Computed values

| crystal | symmetry | method | c<sub>V</sub>(298 K) [kJ/(kg K)] |
|---|---|---|---|
| CuAl<sub>5</sub>Se<sub>8</sub> | C2, monoclinic | r2SCAN | 0.380 |